With HSE06 ΔSCF on r2SCAN+rVV10 geometries, we obtain for an F atom (bonded to Mo, and to Hf of the surface) of intact adsorbed MoF6 on surface-hydroxylated m-HfO2(001) (7.6 OH_br/nm²) (adsorbed at an areal density of 0.95/nm²) (remark: not checked against measurements; at best metastable, as a reacted form is lower) a F 1s BE shift (reference: F attached to Mo in MoF6 vapor) of -3.14 eV.
Calculations on [Mg(C6H5O2)(H2O)4]+ in water (octahedral, singlet, ligand bound by 1 phenolic O and 1 phenolic OH, protonated at coordinated phenolic O; ligand, in any protonation state: catecholate) with B3LYP-D4/C-PCM with no outer waters yield a computed Mg–O(phenol) bond length of 1.999 Å, a bond length from Mg to the ligand's phenolic OH of 2.130 Å, a min. Mg–water bond length of 2.080 Å and a maximum Mg–O(water) bond length of 2.118 Å.
With DD-PBE0 on HSE06 geometries, we obtain for oxygen at the phosphorus position adjacent to sulfur at the phosphorus position in zinc-blende gallium phosphide in #216 (charge +1, spin 1/2, about Cs symmetry, nucleus: P with 4 Ga at 2.34 to 2.37 Å, 6.03 Å from the atom with the most spin) (remark: this charge is never the stable one) a net spin within the atom's Voronoi cell of 0.012 electrons.
With r2SCAN+rVV10, we obtain for the band of the O-H stretch of hydrogen-bonded OH bonded to Hf and Si (one mode per cell) at the reacting site before the step O-HfI3* + H2S → O-HfI2(SH)* + HI (earlier: HfI4 binds at O-H and loses I as HI) on α-cristobalite SiO2(101) slab bearing 4.9 single silanols (≡Si-OH) per square nanometer of surface (1.6 nm² supercell) a ⟨d⟩ of the stretching bonds of 0.980 Å, an axial component of the bond's Cartesian interatomic force constant of 41.9 eV/Å² and a H···O hydrogen-bond length of 2.10 Å.
With r2SCAN on r2SCAN+rVV10 geometries, we obtain for a surface Cu atom (bonded to H and 7 Cu; level with the adsorbate-free surface's top heavy atom; one of 2 alike) beside the adsorbed product of the step H2O → OH* + H* (H2O dissociates at a bond to H) on Cu(110) (clean surface) (adsorbed at an areal density of 0.93/nm²) (remark: the product may have lower forms) a ground-state Bader charge of Cu of 0.11 e and a QTAIM charge of Cu in the presence of the core hole, including the hole's charge of 0.58 e.
Calculations on the reaction Hf(N(CH3)2)3(NH2)(Cp)* + H* → Hf(N(CH3)2)2(NH2)(Cp)* + HN(CH3)2* on Hf/N-terminated HfN(100) with RPBE//rev-vdW-DF2 (remark: a much lower path may exist) yield an Ea relative to separately adsorbed reactants of 1.84 eV.
Calculations on gallium at the silicon position adjacent to fluorine at an interstitial site in 4H-silicon carbide (4H polytype, charge 0, Cs symmetry, atom: the defect's F, with 1 C and 1 Ga as neighbours) with r²SCAN yield a valence angle ∠(C–F–Ga) of 136 deg.
Calculations on Be-substituted polar orthorhombic HfO2 with Be on 3.12% of cation sites and 1.56% of the O sites vacant to compensate it ((001)-oriented film at +2% epitaxial strain, biaxial, one Hf31BeO63 special quasirandom structure, uniform switching through the Pbcm phase, oxygen ions passing through the cation planes) with HSE06 on r2SCAN+rVV10 geometries yield a calculated bandgap (at the transition state) of 4.67 eV.
With r2SCAN molecular dynamics, we obtain for one impact of a neutral 25 eV Kr atom on clean TiN(100) surface (incident along the normal, aimed at a point 0.1 Å from the highest Ti atom, on a line that passes 0.10 Å from Ti 0.2 Å below the top and 0.10 Å from N 2.2 Å below the top, slab at 0 K, at the moment of the greatest force on the projectile) (remark: one trajectory, not a mean) a force F exerted on the projectile of 39.9 eV/Å, a distance between the projectile and the nearest Ti atom of 1.72 Å, an instantaneous penetration depth of the projectile from the topmost host atom (negative above it) of -1.37 Å and a kinetic energy E_kin of the bombarding particle of 8.74 eV.
Calculations on H/Ru(10-10) with 26.2 H atoms nm⁻² adsorbed on the originally clean surface (surface unit cell of 0.92 nm²) with r2SCAN+rVV10 (remark: r2SCAN+rVV10's magnetism here may be an artefact) yield a pre-modification mean Bader charge of surface Ru that becomes bonded to 2 added H of -0.03 e, an average Bader charge on surface Ru atoms with 2 added H, after surface modification of 0.15 e, a ⟨d(Ru–Ru)⟩ of the intact back bonds before modification for surface Ru bonded to 2 of the added H atoms of 2.642 Å and an average length of the unbroken Ru–Ru back bonds after surface modification, for surface Ru atoms with 2 added H attached of 2.653 Å.
With r²SCAN, we obtain for carbon interstitial migration in molybdenum phosphide in #187 (at the energy maximum along the 3D migration pathway, 1 P and 1 Mo around C, host P pushed off regular sites) a lower vibrational energy ħω of C perpendicular to the migration path (host atoms fixed) of 30 meV and an energy ħω of the higher of the two C modes transverse to the diffusion path (frozen lattice) of 141 meV.
Calculations on Mn on Ga's site next to Sc on Ga's site in wurtzite GaN in P63mc (charge -1, spin 5/2, about Cs symmetry, nucleus: Ga with 4 N at 1.90 to 1.96 Å, 3.19 Å from the atom with the most spin, mean of 2 alike) with r2SCAN on HSE06 geometries yield a ⁶⁹Ga nuclear quadrupole coupling eQV_zz/h of -12.4 MHz and a net spin within the atom's Voronoi cell of 0.011 electrons.
Calculations on an In atom (bonded to 6 O; 3.93 Å from the defect) at an O vacancy holding one H (charge -1; as H on metal; the missing O was bonded to 4 In; nearest metals In at 1.7 Å, In at 2.3 Å, In at 2.4 Å, In at 2.7 Å and In at 3.2 Å) in amorphous In-Ga mixed oxide with a molar In-to-Ga ratio of 3:1 with HSE06 on r2SCAN geometries (remark: such values missed their lab check, which had only other elements; a learned potential made the glass; it may ionize in a larger cell; metals trap two of the electrons, and in HSE06 such forms are almost never as stable as charge +1) yield a nuclear quadrupole interaction constant C_Q(¹¹⁵In) of -142 MHz.
With r²SCAN, we obtain for an O atom (bonded to 1 Ga and 2 Zn; 3.44 Å from the defect) at an O vacancy with one H 3.6 Å away (charge -1; as H on metal; the missing O was bonded to 1 Ga and 3 Zn; the metals nearest to the vacant site are Zn at 1.2 Å, Ga at 1.6 Å, Zn at 2.4 Å, Ga at 3.0 Å and Ga at 3.5 Å) in amorphous In-Ga-Zn oxide (In:Ga:Zn = 1:3:2) (remark: not checked against measurements; a learned potential made the glass; metals trap two of the electrons, and in HSE06 such forms are almost never as stable as charge +1; without the cell's charged background, about 0.2 eV higher per unit of positive charge; with the core hole its sign may differ) an O 1s BE shift (initial state only) vs. mean O BE of the defect-free film of -0.28 eV and a defect-induced initial-state shift in the O 1s binding energy of the same atom of -0.09 eV.
With r²SCAN, we obtain for an In atom (with a share of the trapped electrons; neighbours O at 2.10, 2.19, 2.25 and 2.30 Å; nearest metal Ga at 2.67 Å; 1.52 Å from the defect) at an O vacancy with one H 3.5 Å away (charge -1; as H on metal; the missing O was bonded to 1 In and 2 Ga; the metals nearest to the vacant site are In at 1.5 Å, Ga at 1.7 Å, In at 2.6 Å, Ga at 2.9 Å and Ga at 3.2 Å) in amorphous phase of In-Ga-Zn-O with 1:2:1 cation stoichiometry (remark: not checked against measurements; a learned potential made the glass; metals trap two of the electrons, and in HSE06 such forms are almost never as stable as charge +1; without the cell's charged background, about 0.2 eV higher per unit of positive charge; with the core hole its sign may differ) an In 1s BE shift (initial state only) vs. mean In BE of the defect-free film of -0.37 eV and a defect-induced initial-state shift in the In 1s binding energy of the same atom of -0.07 eV.
Calculations on calcium at the aluminum position adjacent to chlorine at the oxygen position in sapphire (alumina) (charge +2, spin 1, about C1 symmetry, nucleus: O with 3 Al at 1.88 to 1.95 Å, 1 O at 2.13 Å and 1 Ca at 2.18 Å, 5.85 Å from the atom with the most spin) with HSE06 yield a ¹⁷O principal hyperfine coupling constant (smallest in magnitude) of 3.45 MHz, an intermediate-magnitude principal value of the ¹⁷O hyperfine tensor of 3.62 MHz, an oxygen-17 hyperfine interaction tensor eigenvalue farthest from zero of -108 MHz and a core-polarization contribution to the ¹⁷O isotropic hyperfine coupling constant of 31.0 MHz.